Computed values

Si dangling bond (backed by one Ge, one O and one Si) with added SH near the interface of HfO2/SiO2 on Si0.75Ge0.25(001) strained to Si, distance into Si₀.₇₅Ge₀.₂₅ from interface 1: 0.6 Å (upper (001) face of Si₀.₇₅Ge₀.₂₅, SiO₂ overlayer); HISS (remark: one site in one model; the site was built around H, so may be tight; a lower structure may be missing; not checked against measurements); BE relative to a free SH radical (positive = bound), charge state 0 initial and final 2.80 eV; binding energy (positive if bound) relative to a free SH radical (Fermi level at the VBM of Si0.75Ge0.25) 2.45 eV; binding energy (positive if bound) relative to a free SH radical (Fermi level at mid-gap of Si0.75Ge0.25) 2.80 eV; binding energy (positive if bound) relative to a free SH radical (Fermi level at the CBM of Si0.75Ge0.25) 2.80 eV